With HISS, we obtain for a Si vacancy (V_Si) near the interface of a coherent Si0.5Ge0.5 film on Si(001) (3.5 Å into the Si0.5Ge0.5 from interface 1, at a site bonded to 2 Ge + 2 Si) (remark: one site in one model; shallow levels aren't counted) an equilibrium trap charge state with the Fermi level at E_v of Si0.5Ge0.5 of 0.00 e and a most stable defect charge when the Fermi energy is at the bottom of the Si0.5Ge0.5 conduction band of -2 e.